DFT results

HSE06 run on Ba₂SrNa (space group F4̄3m), constrained to the Ba₂SrCa lattice finished: density of states within about 0.2 eV of the Fermi level = 1.244 states/eV per atom
LDA run on YVOSe₂ (space group C2/m), under an applied pressure of 2.5 GPa finished: density of states within about 0.2 eV of the Fermi level = 0.813 states/eV per atom, spin polarisation near the Fermi level = 94.52 %, largest spin moment on one atom = 1.807 μB
r2SCAN-L run on MgZr₂Ti (space group P4/mmm) finished: density of states within about 0.2 eV of the Fermi level = 0.907 states/eV per atom, mean Fermi velocity = 2.699 10⁵ m/s
mTASK run on SrCoCu₂O₄ (space group P4/mmm) finished: density of states within about 0.2 eV of the Fermi level = 0.420 states/eV per atom, spin polarisation near the Fermi level = -37.84 %, largest spin moment on one atom = 2.803 μB
vdW-DF3-opt2 run on NiSi2 (space group Fm-3m) finished: density of states within about 0.2 eV of the Fermi level = 0.296 states/eV per atom, mean Fermi velocity = 6.875 10⁵ m/s
HSEsol+SOC run on AlNb2C2 (space group Immm), on the lattice of ZrNb2C2 finished: density of states within about 0.2 eV of the Fermi level = 0.363 states/eV per atom
LDA run on V₄N₂PAs (space group P6̄m2) finished: density of states within about 0.2 eV of the Fermi level = 0.658 states/eV per atom
HSE06 run on ZrCo₃Al₂ (space group P4/mmm) finished: density of states within about 0.2 eV of the Fermi level = 0.345 states/eV per atom
HISS run on CuYGe (space group P6₃mc) finished: density of states within about 0.2 eV of the Fermi level = 0.154 states/eV per atom, shear modulus (Hill average) = 50.98 GPa, Young's modulus (Hill average) = 126.0 GPa, elastic constant C11 = 212.3 GPa, elastic constant C12 = 53.92 GPa, elastic constant C13 = 68.31 GPa
SCAN run on Nb₃Mo₄ (space group R3̄m) finished: density of states within about 0.2 eV of the Fermi level = 0.491 states/eV per atom
LDA run on Pd₂AuAgSn (space group P3m1), constrained to the Pd₂AuInSn lattice finished: density of states within about 0.2 eV of the Fermi level = 0.451 states/eV per atom
r²SCAN run on Ti₂CuPdAl₂ (space group C2/m), constrained to the Zr₂CuPdAl₂ lattice finished: density of states within about 0.2 eV of the Fermi level = 0.606 states/eV per atom, spin polarisation near the Fermi level = 8.92 %, largest spin moment on one atom = 1.230 μB
LDA (VWN)+SOC run on Zr₄PdAu (space group P4/mmm) finished: density of states within about 0.2 eV of the Fermi level = 0.585 states/eV per atom
PBEsol run on Sc₆Al₂NO (space group Fm3̄m) finished: density of states within about 0.2 eV of the Fermi level = 0.530 states/eV per atom, shear modulus (Hill average) = 85.55 GPa, Young's modulus (Hill average) = 204.9 GPa, elastic constant C11 = 229.1 GPa, elastic constant C12 = 54.77 GPa, elastic constant C44 = 84.48 GPa
HISS run on MnGaGe (space group P4/nmm), -1.2% (100) biaxial strain finished: density of states within about 0.2 eV of the Fermi level = 0.247 states/eV per atom, spin polarisation near the Fermi level = -5.98 %, largest spin moment on one atom = 4.239 μB [experiment: unstrained MnGaGe (Cu2Sb type, P4/nmm): ordered moment = 1.66 μB (for Mn, M(I) site)]
r²SCAN run on Li₂PdIn (space group F4̄3m) finished: density of states within about 0.2 eV of the Fermi level = 0.352 states/eV per atom, mean Fermi velocity = 9.370 10⁵ m/s, Drude plasma energy (mean over directions) = 7.350 eV, resistivity times mean free path, ρλ (mean over directions) = 9.023 10⁻¹⁶ Ω m²
PBEsol run on PtNi₄ (space group I4/m) finished: density of states within about 0.2 eV of the Fermi level = 1.488 states/eV per atom, spin polarisation near the Fermi level = -73.27 %, largest spin moment on one atom = 0.667 μB
PBEsol run on V₅Al (space group Cmmm) finished: density of states within about 0.2 eV of the Fermi level = 0.982 states/eV per atom, shear modulus (Hill average) = 64.58 GPa, Young's modulus (Hill average) = 172.9 GPa, Poisson's ratio (Hill average) = 0.339, longitudinal speed of sound in a polycrystal = 6.720 km/s, transverse speed of sound in a polycrystal = 3.319 km/s
rVV10 run on Sn2TiSe4Te2 (space group C2/m), at 3 GPa finished: density of states within about 0.2 eV of the Fermi level = 0.414 states/eV per atom
vdW-DF-cx run on WMo₈ (space group I4/mmm) finished: density of states within about 0.2 eV of the Fermi level = 0.618 states/eV per atom
r²SCAN run on rhombohedral LaCuO₃, -1% (101̄0) biaxial strain finished: density of states within about 0.2 eV of the Fermi level = 0.252 states/eV per atom, energy relative to the unstrained cell = 1.875 meV/atom, mean in-plane stress, positive in tension = -2.731 GPa
HISS+SOC run on WPt₂Cu (space group P4/mmm), +1.5% (100) biaxial strain finished: density of states within about 0.2 eV of the Fermi level = 0.296 states/eV per atom, mean Fermi velocity = 7.232 10⁵ m/s, energy relative to the unstrained cell = 9.603 meV/atom, mean in-plane stress, positive in tension = 6.888 GPa
LDA run on CaFe₂Si₂ (space group I4/mmm), under uniaxial strain of +2% in the [100] direction, other dimensions fixed finished: density of states within about 0.2 eV of the Fermi level = 0.934 states/eV per atom, spin polarisation near the Fermi level = -53.67 %, largest spin moment on one atom = 1.371 μB
HSE06 run on antiperovskite tetramanganese nitride (space group Pm3̄m) finished: density of states within about 0.2 eV of the Fermi level = 0.527 states/eV per atom, spin polarisation near the Fermi level = -82.03 %, largest spin moment on one atom = 4.202 μB [experiment: ordered moment = 4 μB (for Mn, corner site, approximate)]